With PBEsol, we obtain for Co₃NiSiSn (P3m1, trigonal) a net moment of 0.27 μB/atom.